Computed values

transition-state theory on HSE06-D3(BJ)//r2SCAN+rVV10 (no better than guessing on published processes) gives the initial uptake of (tert-butyl)phosphine with no inhibitor on unpassivated Si(100) with a p(2×2) asymmetric-dimer structure compared to a-SiO₂ with 4.1 OH sites per square nanometer (precursor at 10 Pa) (remark: r2SCAN+rVV10 missed its lab check on sticking probabilities; first steps on ideal surfaces, not a film's selectivity; one patch of a glass that a learned potential made; the limits are for a further step that takes 1 s or no time; the slab has a lower form; this approach missed its lab check on selectivity; uptake on SiO2 may be too low; uptake on bare Si may be too low) a lower limit of log10 of the uptake rate on bare Si over that on SiO2 (400 °C) of 17.7, a lower limit of log10 of the uptake rate on bare Si over that on SiO2 (500 °C) of 14.1, a lower limit of log10 of the uptake rate on bare Si over that on SiO2 (600 °C) of 11.5, a upper limit of log10 of the uptake rate on bare Si over that on SiO2 (400 °C) of 20.1, a upper limit of log10 of the uptake rate on bare Si over that on SiO2 (500 °C) of 18.4 and a upper limit of log10 of the uptake rate on bare Si over that on SiO2 (600 °C) of 16.9.